At the r²SCAN on HSE06 geometries level, the (V_La + Hf_La) complex in hexagonal lanthanum(III) oxide (space group P-3m1, trigonal) (charge +1, spin 1/2, about C1 symmetry, nucleus: La with 8 O at 2.29 to 2.95 Å, 2.79 Å from the atom with the most spin) (remark: a lower, rearranged state exists; the isotropic part lacks core polarization) shows a ¹³⁹La Fermi contact hyperfine coupling of -8.91 MHz and an anisotropic ¹³⁹La hyperfine coupling constant b (A∥ = a + 2b) of 3.00 MHz.